Compound; Case; Method; Remark; Result
gaseous YH(NMe2)2; name: bis(dimethylamido)hydridoyttrium; ωB97M-V//ωB97X-D3(BJ); not checked against measurements; "vertical ionization potential 7.81 eV; ionization energy (adiabatic) 7.23 eV; EA_vert 0.07 eV; electron affinity (adiabatic) 0.34 eV; E(neutral) − E(anion) at the anion's equilibrium geometry 0.56 eV"
gaseous Y(NMe2)3; name: tris(dimethylamido)yttrium; ωB97M-V//ωB97X-D3(BJ); not checked against measurements; "vertical ionization potential 7.43 eV; ionization energy (adiabatic) 6.86 eV; EA_vert 0.03 eV; electron affinity (adiabatic) 0.34 eV; E(neutral) − E(anion) at the anion's equilibrium geometry 0.53 eV"
gaseous AsH2(NiPr2); name: (diisopropylamino)arsine; PBE0-D3(BJ)//ωB97X-D3(BJ); not checked against measurements; vertical ionization potential 7.70 eV
gaseous ZnHPh; name: hydrido(phenyl)zinc; CCSD(T)//ωB97X-D3(BJ); not checked against measurements; "vertical ionization potential 9.16 eV; ionization energy (adiabatic) 8.87 eV"
gaseous ZnH(OSiMe3); name: hydrido(trimethylsiloxo)zinc; CCSD(T)//ωB97X-D3(BJ); not checked against measurements; "vertical ionization potential 9.91 eV; ionization energy (adiabatic) 8.96 eV; electron affinity (adiabatic) 0.01 eV; E(neutral) − E(anion) at the anion's equilibrium geometry 1.24 eV"
gaseous BCl2(NC4H8); name: dichloro(pyrrolidino)borane; B2GP-PLYP-D3(BJ)//ωB97X-D3(BJ); -; vertical ionization potential 9.29 eV
gaseous MnCp(CO)2(NH3); name: amminedicarbonyl(cyclopentadienyl)manganese; r2SCAN-D4//ωB97X-D3(BJ); not checked against measurements; "vertical ionization potential 6.59 eV; VDE of the anion (dissociated into weakly bound fragments) 2.01 eV"
gaseous GeMe3(NSi2H6); name: (disilylamino)trimethylgermane; CCSD(T)//ωB97X-D3(BJ); not checked against measurements; "vertical ionization potential 9.07 eV; ionization energy (adiabatic) 8.55 eV"